Crystal & Symmetry & Functional & Remark & ΔH$_{mix}$ relative to MgLaCuP$_{2}$ (P3m1) and MgLaCuAs$_{2}$ (P3m1) [meV per atom] \\
\hline
Mg3La3Cu3As5P & P31m & WC & doubtful: it includes the strain energy of another functional's geometry & 5.764 \\